Calculated properties

formula & symmetry & functional & highest phonon frequency at q = 0 for the cell used in the calculation [cm^-1] \\
\hline
K2BrCl & P-6m2, hexagonal & r2SCAN+D4 & 156.4 \\